gas-phase unimolecular decomposition of the MoOF4 cation to MoOF3 + F⁺
functional: ωB97M-V//ωB97X-D3(BJ)
remark: not checked against measurements
energy of dissociation at 0 K: 8.43 eV

phosphosilicate glass with one P to eight Si (modelled as Si32P4O74), one triplet O2 molecule
functional: r²SCAN on r²SCAN+rVV10 geometries
remark: not checked against measurements; the glass is a bond-switching model; the search can miss sites where the gas takes an electron or reacts
solution energy at the most stable site (relative to the free gas, negative if bound, median of 5 cells): -0.10 eV

zinc-blende GaAs (F-43m), P on Ga's site, charge +2, no free-carrier scattering, 1e20 defects/cm³, 300 K, relaxation-time approximation
functional: PBEsol (partly with r²SCAN force constants) + T-matrix and Boltzmann transport
remark: the same calculation in r2SCAN missed its lab check on dopants that give free carriers; the defect's scattering is probably a little low
phonon frequency at 50% cumulative lattice thermal conductivity: 1.4 THz
mean free path below which phonons carry 50% of the heat: 270 nm

amorphous phase of In-Ga-Zn-O with 5:1:6 cation stoichiometry, In atom (bonded to 6 O at 2.13 to 2.26 Å), pristine structure from quench run 4
functional: HSE06 on r²SCAN geometries
remark: such values missed their lab check, which had only other elements; a learned potential made the glass
nuclear quadrupole interaction constant C_Q(¹¹⁵In): 186 MHz

amorphous phase of In-Ga-Zn-O with 1:3:6 cation stoichiometry, O atom (bonded to 4 Zn; 3.40 Å from the defect) at an O vacancy (charge +2; the missing O was bonded to 1 Ga and 2 Zn; nearest metals Zn at 1.9 Å, Ga at 2.4 Å, Zn at 2.5 Å, Ga at 2.8 Å and Zn at 3.6 Å)
functional: r²SCAN
remark: not checked against measurements; a learned potential made the glass; without the cell's charged background, about 0.2 eV higher per unit of positive charge; with the core hole its sign may differ
initial-state O 1s binding energy relative to the average for oxygen in the defect-free film: -0.10 eV
O 1s BE shift (initial state only, same atom, defective minus pristine): -0.09 eV

Ti single atom + V_S(top) + V_S(bottom), nearest pair, in free-standing 1T-HfS2 monolayer
functional: HSE06+rVV10 on r²SCAN+rVV10 geometries
remark: the same calculation in r2SCAN+rVV10 missed its lab check; the highest hop lies on one face, not in the crossing
ΔE_TS for atom permeation, referenced to the gas-phase atom: -2.57 eV
energy relative to an adatom on the pristine sheet at the transition state for passing through: 1.22 eV

amorphous InGaZnO4, In atom (with a share of the trapped electrons; neighbours O at 2.13, 2.19, 2.38 and 2.61 Å; nearest metal Zn at 2.94 Å; 2.87 Å from the defect) at interstitial H (charge -1; as a hydroxyl; nearest metals Ga at 2.4 Å, Ga at 2.6 Å, Zn at 2.9 Å, In at 2.9 Å and Zn at 3.0 Å)
functional: r²SCAN
remark: such values missed their lab check, which had only other elements; a learned potential made the glass; it may ionize in a larger cell; metals trap two of the electrons, and in HSE06 such forms are almost never as stable as charge +1; includes a lasting rearrangement of the glass
nuclear quadrupole interaction constant C_Q(¹¹⁵In): 205 MHz
η_Q: 0.62

wurtzite GaN(0001) capacitor with B-terminated ZrB2(0001) electrodes under short-circuit boundary conditions, t_FE = 8 cation layers, ZrB2 (AlB2 type) strained to match the FE, single domain, abrupt metal/FE interfaces
functional: r²SCAN+rVV10
remark: the same calculation in HSE06 missed its lab check; sensitive to the k-mesh; a band edge is near the Fermi level in r2SCAN+rVV10, so carriers may spill into the film; in GaN, electron barriers came out too high and hole barriers too low
Schottky barrier for electrons Φ_Bn (P away from the contact): 0.10 eV
conduction-band offset from the electrode Fermi level (P toward the interface): 1.42 eV
hole barrier height for polarization directed away from the interface: 2.19 eV
p-type Schottky barrier with polarisation pointing towards the interface: 0.87 eV

acetylacetone (enol) adsorbed on hydroxylated β-Ga2O3(010), with 5.8 terminal OH and 5.8 bridging OH per nm², coverage 0.73 per nm², reacted: split into C5H7O2 (on Ga) and H (on O), 1 O-H bond opened
functional: RPBE-D3//r²SCAN+rVV10
remark: not checked against measurements; other products may be lower
reactive adsorption energy E_ads vs. gas-phase adsorbate (more negative = stronger binding): -0.96 eV

polar Pca2₁ HfO2 with cation-site Y and anion-site F fractions of 6.25% and 3.12% respectively, fully relaxed, single Hf30Y2O62F2 SQS
functional: r²SCAN+rVV10
cell volume per cation: 33.52 Å³
mean polar off-site displacement of the anion sublattice from fluorite: 0.282 Å

AlSb, Mg replacing Al (MgAl), defects of charge -1 at 1×10²⁰ cm⁻³, 300 K, single-mode relaxation time approximation, no scattering by free electrons or holes
functional: PBEsol (partly with r²SCAN force constants) + T-matrix and Boltzmann transport
remark: the same calculation in r2SCAN missed its lab check on dopants that give free carriers; the defect's scattering is probably a little low
phonon frequency at 50% cumulative lattice thermal conductivity: 1.1 THz
mean free path below which phonons carry 50% of the heat: 550 nm

F/W(110) with 3.5 F atoms nm⁻² adsorbed on the originally clean surface, cell area 0.85 nm²
functional: r²SCAN+rVV10
number of cleaved back bonds in the supercell: 0.0

gas-phase reaction AlCl2(OH) → AlCl2 + OH
functional: a collision-limit estimate on ωB97M(2)//PBE0-D3(BJ)
remark: not checked against measurements
log10(k∞,max/s⁻¹) at 200 °C: -40.6
log10(k∞,max/s⁻¹) at 300 °C: -30.4
log10(k∞,max/s⁻¹) at 400 °C: -23.3

aqueous conversion of [Zn(C10H12N2O8)]²⁻ (distorted octahedral, singlet, ligand bound by 2 amine N and 4 carboxyl O) to [Zn(C10H12N2O8)(H2O)]²⁻ (octahedral, singlet, ligand bound by 2 amine N and 3 carboxyl O), balanced by liquid water; ligand, in any protonation state: ethylenediaminetetraacetate
functional: ωB97M-V/SMD//B3LYP-D4 with no outer waters
remark: not checked against measurements
standard ΔG at 25 °C: 17.3 kJ mol⁻¹

isolated neutral H–Pb atom pair, lowest unrestricted SCF solution located
functional: scalar-relativistic LDA
remark: unlike r2SCAN's
N↑ − N↓ at 0.8 Å separation: 1

trigonal ZrCu2P2 (P-3m1), structure optimized with r2SCAN
functional: r²SCAN + Boltzmann transport with a constant mean free path
remark: this method missed its lab check; the mean Hall coefficient's sign depends on the scattering that is assumed; the bands' parts of the mean Hall coefficient nearly cancel, so unequal scattering could change even its sign
ordinary R_H at 295 K (H ∥ a, low-field limit, negative if electron-like): -8.55 ×10⁻¹⁰ m³/C
ordinary weak-field Hall coefficient at 295 K with the field along the c axis (negative for electron-like carriers): 14.5 ×10⁻¹⁰ m³/C
ordinary Hall effect (OHE) coefficient averaged over orientations at 295 K (weak field, negative for electrons): -0.880 ×10⁻¹⁰ m³/C

the gas-phase ion-pair formation e⁻ + AlF3(thf) → AlF2(thf)⁺ + F⁻ + e⁻, thf: tetrahydrofuran
functional: ωB97M-V//ωB97X-D3(BJ)
remark: not checked against measurements
reaction threshold energy from thermochemistry at 0 K: 9.51 eV

wz-GaN:Ca,Ta with 4.17% Ca and 2.08% Ta as percentages of all cation sites, fully relaxed, single Ga45Ca2TaN48 SQS
functional: HSE06
remark: this method missed its lab check
computed band gap (counting any defect levels): 3.1 eV

gaseous SbH2(SiH3), name: dihydrido(silyl)antimony
functional: ωB97M-V//ωB97X-D3(BJ)
cation relaxation energy (E_relaxed − E_neutral geometry): -0.71 eV

TiSi2 (Fddd), randomly placed interstitial O atoms, 2.9 per 100 lattice sites
functional: r²SCAN on PBEsol geometries
remark: the interstitials may not be on their most stable site
approximate Ti share of the projected DOS at the Fermi level: 82 %
approximate Si share of the projected DOS at the Fermi level: 17 %
approximate O share of the projected DOS at the Fermi level: 1 %

gaseous Al(CH3CH(CH2)CH3)2(hfac), 10 Pa in 100 Pa of N2, hfac: hexafluoroacetylacetonate
functional: unimolecular rate theory on r²SCAN-D4//PBE0-D3(BJ)
remark: the same calculation in ωB97M-V missed its lab check on main-group rates; faster routes may be missing
log10 of the upper limit to the total single-step unimolecular decomposition rate in s⁻¹ at 100 °C: -8.8
log10 of the upper limit to the total single-step unimolecular decomposition rate in s⁻¹ at 200 °C: -2.5
log10 of the upper limit to the total single-step unimolecular decomposition rate in s⁻¹ at 300 °C: 1.6
log10 of the upper limit to the total single-step unimolecular decomposition rate in s⁻¹ at 400 °C: 4.5
temperature at which the maximum estimate of the total one-step unimolecular dissociation rate reaches 0.01 s⁻¹: 210 °C

V_O in Ru(0001)/a-Al2O3/Ru(0001), at interface 1, 2.1 Å away from the last atomic plane of the electrode, bonded to 2×Al and 1×Ru, 10.5×10¹³ cm⁻²
functional: HSE06
remark: one site in one model; run without spin; not checked against measurements
defect formation energy at the electrode Fermi level, referenced to O2 molecules: 3.60 eV
reaction energy for O scavenging from this site by the electrode, interstitial incorporation in its interior (negative = exothermic): 4.70 eV
ΔE_seg of O from this site to the nearer interface (negative = favourable): 0.57 eV

pristine Ru(0001), H2 adsorbed on a full inhibitor layer of HCOOH (bound by HCOOH → CHO2* + ½ H2; 7.6 per nm²), 1.57 nm² periodic slab, gas held at 10 Pa
functional: transition-state theory on r²SCAN+rVV10
remark: this method missed its lab check on layers' densities and losses
log₁₀ of the equilibrium fractional surface coverage of the undissociated molecule at 250 °C, reactions excluded: -7.3

N_O in amorphous In-Ga oxide (In:Ga = 1:2), site: O, original bonds: O–Ga 1.88 Å, O–Ga 1.91 Å, O–Ga 1.95 Å
functional: r²SCAN
remark: a learned potential made the glass; not checked against measurements, and a related check on crystals missed; the RPA puts such levels lower in energy; one site in one model
(+/-) level's depth below the conduction band minimum: 0.90 eV

wurtzite AlN with substitutional Mg on 6.25% of cations, charge-compensated by N vacancies on 2.08% of the N sublattice, fully relaxed, single Al45Mg3N47 SQS
functional: HSE06
remark: not checked against measurements
a: 3.130 Å
unit-cell parameter c: 4.985 Å

m-ZrO2 (space group P21/c) with substitutional Y at 3.12% and Sc at 3.12% of cation sites plus charge-compensating vacancies at 1.56% of O sites, fully relaxed, single Zr30YScO63 SQS
functional: r²SCAN+rVV10
effective coordination number (ECN) of O: 3.4
mean bond distance of O to its bonded neighbours: 2.142 Å

Si28B24N54C8H10 model of amorphous SiBCN with 8 at.% hydrogen, reaction Si-N + H2O → Si-OH + H-N of one molecule with one Si-N bond, one typical site with d(Si–N) = 1.74 Å, CN(attacked Si) = 4 N, CN(leaving N) = 1 B + 2 Si, angles at N = 116° and 121° to this bond
functional: r²SCAN+rVV10
remark: not checked against measurements; the glass is a bond-switching model; other bonds change too; this glass's gap and easiest reactions may be those of defects
pre-reaction complex (PRC) formation energy from the free gas molecule and the empty glass host: 0.11 eV

benzene adsorbed on bare α-Al2O3(0001), coverage 0.73 per nm², intact
functional: r²SCAN+rVV10
E_ad (negative values indicate attraction to the surface): -1.01 eV

Al in place of one Cu atom 5.4 Å below the Cu(100) surface
functional: rev-vdW-DF2
remark: this method missed its lab check on pure metals
substitutional energy of Al at the Cu site (μ_Al and μ_Cu from the pure solids): -0.71 eV

the gas-phase dissociative ionization e⁻ + WF4(NH2) → WF4⁺ + NH2 + 2 e⁻
functional: ωB97M-V//ωB97X-D3(BJ)
remark: not checked against measurements
reaction threshold energy from thermochemistry at 0 K: 12.62 eV

amorphous phase of In-Ga-Zn-O with 4:1:1 cation stoichiometry, O atom (bonded to 4 In at 2.11 to 2.40 Å), pristine structure from quench run 3
functional: r²SCAN with semicore states
remark: such values missed their lab check; a learned potential made the glass
¹⁷O NMR quadrupolar coupling parameter C_Q: 2.90 MHz

elementary step Mo(NH2)Cl2* → Mo(NH)Cl2* + H* on β-Mo2N(001) (Mo/N termination)
functional: rev-vdW-DF2
length of the breaking N-H bond in the transition state: 1.43 Å
imaginary frequency of the transition state (magnitude, rigid slab): 1288 cm^-1
net atomic Bader charges summed over the adsorbate in the transition state: -0.89 e
E_ZPE(TS) − E_ZPE(IS): -0.24 eV